## bixbyite indium(III) oxide, magnesium atom occupying an indium lattice site, defect charge +1, spin quantum number 1, In lattice site coordinated to 6 O, ⟨d⟩ = 2.19 Å, point symmetry approx. C1
PBEsol on HSE06 geometries results
remark: a lower, rearranged state exists
combined contribution of all indium atoms to the net spin magnetisation: -0.02 electrons
combined contribution of all magnesium atoms to the net spin magnetisation: -0.01 electrons
combined contribution of all oxygen atoms to the net spin magnetisation: 2.03 electrons